Calculated properties

## CdHgSe2 (P3m1), (11-20) surface, 4.3 Å film
LDA results
calculated energy gap: 1.84 eV

## Al6NbTa (C2/m), iron-for-aluminum substitution (next to 8 Al, 2 Nb and 2 Ta), 1/18 substitution
GGA-PBEsol results
ΔE_sub: 1.21 eV

## AlGa2P3 (Imm2), (100) face, d_slab = 11.7 Å
GGA-PBE results
E_vac − E_VBM: 5.47 eV

## InCu2AlO4 (P-3m1), (11-20) face, d_slab = 4.7 Å
HSE06 results
calculated Eg^dir: 1.478 eV

## SnGeSb4Se8 (Cm), freestanding sheet, layer number N = 1
vdW-DF-cx results
remark: doubtful
E_vac − E_VBM: 5.50 eV

## Cr2TaNbSe8 (Pm)
rev-vdW-DF2 results
mean nearest-neighbour (NN) distance of tantalum for a coordination number of 6: 2.584 Å
mean nearest-neighbour (NN) distance of niobium for a coordination number of 6: 2.593 Å

## Ti2CN (P4/mmm), (110) face, d_slab = 6.4 Å
LDA results
average DOS within approximately ±0.2 eV of the Fermi level: 0.322 states/eV per atom

## MoSeTe (P3m1)
optB88-vdW results
remark: doubtful: it includes the strain energy of another functional's geometry
E_form: -0.41 eV per atom

## MoWO4 (Cmmm), (010) face, d_slab = 14.0 Å
r²SCAN results
calculated energy gap: 0.00 eV

## wurtzite cadmium sulfide, indium-for-cadmium substitution, 1/18 substitution
r²SCAN results
lattice constant a: 4.175 Å
c lattice constant: 6.797 Å
average distance from the dopant site to its 4 nearest neighbors: 2.535 Å
per-atom volume change ΔV/V0: 1.008 %

## SnGe2Si2 (Cm)
MS2 results
average DOS within approximately ±0.4 eV of the Fermi level: 0.078 states/eV per atom

## BaSb2O6 (P-31m), (11-20) surface, 5.4 Å film
r²SCAN results
specific surface energy: 1.03 J/m²

## lonsdaleite (C) (P63/mmc), (0001) surface, 6.2 Å film, hydrogen-capped
GGA-PBEsol results
E_vac − E_VBM: 3.52 eV

## AlSb (F-43m), (110) surface, 6.5 Å film
GGA-PBEsol results
specific surface energy: 0.66 J/m²

## β-cobalt aluminide, neutral cobalt monovacancy, 32-atom cell, Co-rich growth conditions
LDA results
remark: doubtful: it includes the strain energy of another functional's geometry
energy of formation: 1.51 eV

## BiInAg (Imm2)
GGA-PBEsol results
volume: 24.1 Å3/atom

## Zn2AsBr (R3m), (11-20) face, d_slab = 4.1 Å
LDA results
electron affinity χ: 3.62 eV

## GeCSi10 (Cm)
LDA results
mean nearest-neighbour (NN) distance of germanium for a coordination number of 4: 2.378 Å
mean nearest-neighbour (NN) distance of carbon for a coordination number of 4: 2.023 Å

## HfO2 (P-3m1), Se substituting for O, 1 in 18
r2SCAN+rVV10 results
calculated widest band gap in the vicinity of the Fermi level: 3.770 eV
calculated electronic gap between occupied and empty levels: 3.770 eV
experimental value: undoped HfO2 (phase not stated): band gap 5.5 eV

## Ga2Ca (P6_3/mmc), (11-20) face, d_slab = 6.8 Å
r²SCAN results
WF: 3.86 eV

## K2ReICl5 (I4mm)
AM05 results
max. atomic spin moment ms: 2.318 Bohr magnetons

## Nb2SeS3Br4 (Cm), sheet, 3 layers
r2SCAN+D3(BJ) results
electron band mass: 0.97 m0

## NbTaSc6O14 (C2)
r²SCAN results
mean nearest-neighbour (NN) distance of tantalum for a coordination number of 6: 1.961 Å
mean nearest-neighbour (NN) distance of niobium for a coordination number of 6: 1.959 Å

## Ta2Mo2CN3 (P3m1)
PET-OMAD-S (machine-learned potential) results
C44: 205.1 GPa
Voigt-Reuss-Hill Poisson ratio ν_VRH: 0.256